First-principles data

monoclinic SnIrS4 in P2/m by MS0 (remark: doubtful: it includes the strain energy of another functional's geometry) → energy of formation -0.30 eV/atom
monoclinic Mo2Nb4ZrHfC6 in Pm by PET-OMat-S (machine-learned potential) → energy of formation -0.48 eV/atom
orthorhombic NiPtIr2 in Cmcm by hybrid DFT (HSE06) (remark: doubtful: it includes the strain energy of another functional's geometry) → energy of formation 0.16 eV/atom
orthorhombic KSiO2H in Cmcm by DFT (r2SCAN) (remark: doubtful) → energy of formation -1.57 eV/atom
tetragonal AlRuCo in I4mm by BEEF-vdW → energy of formation -0.29 eV/atom
monoclinic Rh3PdCa2Ge2P2 in C2 by DFT-PBEsol → energy of formation -0.90 eV/atom
MnFe3Co3Pt in P4mm by DFT-PBEsol (remark: not the ground state) → energy of formation 0.02 eV/atom
trigonal In6N3PAs2 in P3m1, P3m1 atomic arrangement with 17% mixed pairs by PET-MAD-S 1.6 (machine-learned potential) → energy of formation -0.04 eV/atom
CsLiAgF6 in P-31c by DFT (r2SCAN) → energy of formation -1.97 eV/atom
trigonal Ni2PbCl6 in P-31m by DFT-PBEsol → energy of formation -0.79 eV/atom
triclinic C32H26N2O4 in P-1 by r²SCAN+D3(BJ) (remark: doubtful: the cell isn't fully relaxed) → energy of formation -0.23 eV/atom
trigonal TlHgCsCl6 in P312 by r²SCAN+SOC (remark: doubtful: it includes the strain energy of another functional's geometry) → energy of formation -1.15 eV/atom
cubic CaSiS3 in Pm-3m by r²SCAN+D3(BJ)-ATM → energy of formation -0.98 eV/atom
orthorhombic NbC (niobium carbide) in Immm by DFT-PBEsol (remark: doubtful: the cell isn't fully relaxed) → energy of formation -0.64 eV/atom; vs measured: NbC (NaCl type, Fm-3m): formation enthalpy = -138.2 kJ/mol
trigonal ThNa2As2 in P-3m1 by hybrid DFT (HSE06) → energy of formation -1.00 eV/atom
trigonal TlAg2NaSe2 in P-3m1 by PET-OMat-S (machine-learned potential) → energy of formation -0.42 eV/atom